Computed values

Within r2SCAN meta-GGA, cubic Y<sub>3</sub>AsSe<sub>3</sub> (space group #214) is found to have a theoretical density of 4.93 g cm⁻³, a decomposition energy (negative if stable) of 5 meV/atom and a cohesive energy E<sub>c</sub> of 5.34 eV/atom.